According to PBE, monoclinic Ni₃Al₄ intermetallic (space group C2/m) (uniaxial [001] strain of -0.5%) has a V/N of 14.5 Å^3/atom.